DFT results

## slab of Si(111) whose top-layer atoms are each capped with one H, etch step (*Si)GeH2(OH) + HCl(g) → *SiH + GeH2Cl(OH)(g) (HCl breaking the last Ge-Si back bond), 1.15 nm² cell
HSE06-D3(BJ)//r2SCAN+rVV10 results
remark: r2SCAN+rVV10 missed its lab check on barriers
activation barrier (from the adsorbed state): 1.83 eV
transition-state energy (relative to the separated reactants): 1.39 eV
reverse barrier (from the adsorbed products): 1.88 eV

## N2 adsorbed on Si0.5Ge0.5(100)-(2×1), with one H on each dimer atom, coverage 0.82 per nm², intact
rev-vdW-DF2//r2SCAN+rVV10 results
remark: not checked against measurements; one random arrangement of the alloy
adsorption energy (negative if bound): -0.11 eV

## amorphous InGaZnO4 of low density (4.75 g/cm³), O atom (bonded to 2 In and 1 Ga at 1.83 to 2.14 Å), defect-free, quenched sample 2
r2SCAN results
remark: such values missed their lab check; a learned potential made the glass
quadrupole coupling C_Q of ¹⁷O: 4.93 MHz
field-gradient asymmetry η: 0.35

## 4H-SiC(0001), with one H on each top Si atom, etch step (*C)3SiH + O(g) → (*C)3Si• + OH(g) (O• taking H), 0.98 nm² cell
HSE06-D3(BJ)//r2SCAN+rVV10 results
remark: not checked against measurements; on the hexagonally stacked one of this polytype's two terraces; other bonds change too
reaction energy (from the separated reactants to the separated products): -0.61 eV
reaction energy (from the separated reactants to the adsorbed products, before desorption): -2.06 eV
desorption energy of the gaseous product: 1.45 eV

## amorphous SiOCN with 11 at.% H (Si40O40N18C10H14 model), reaction Si-O + NH3 → Si-NH2 + H-O of one molecule with one Si-O bond, at one 1.64 Å bond picked as typical, with the attacked Si bonded to 4 O, and the leaving O to 2 Si at an angle of 114° to the bond
r2SCAN+rVV10 results
remark: the glass is a bond-switching model; the search may have missed a lower form
zero-point correction to the transition-state energy (relative to the free gas and the empty glass): 0.00 eV

## hexagonal lanthanum oxide (P-3m1), interstitial Sn diffusion, path: the lowest for long-range travel within one plane, charge 0
PBEsol results
remark: not checked against measurements
migration barrier: 0.65 eV
migration volume (positive if pressure raises the barrier): 3.6 Å³
slope of the migration barrier with tensile biaxial strain in the (001) plane: 94 meV/%
slope of the migration barrier with tensile strain under uniaxial stress along [100] (minimum over orientations): -105 meV/%
slope of the migration barrier with tensile strain under uniaxial stress along [100] (maximum over orientations): 146 meV/%

## W (Im-3m), Cu on W's site at the 1/2⟨111⟩ screw dislocation, Burgers vector 1/2⟨111⟩, line along ⟨111⟩, one defect per 8.2 Å of line
PBEsol results
distance from Cu to its nearest atom (in the bulk): 2.73 Å
Löwdin charge of Cu (in the bulk): 0.65 e

## H adsorbed on clean AlN(10-10), coverage 2.2 nm⁻², 0.93 nm² cell
r2SCAN+rVV10 results
remark: from a provisional projection
mean H-N ICOHP (added H bonded to 1 N): -8.57 eV
mean H-N bond order ICOBI (added H bonded to 1 N): 0.86